4H-SiC (P63mc), interstitial Si, 4H polytype, charge +3, spin 1/2, about C3v symmetry / DD-PBE0 on HSE06 geometries (remark: this charge is never the stable one) / total spin population on the C atoms: 0.40 electrons / total spin population on the Si atoms: 0.60 electrons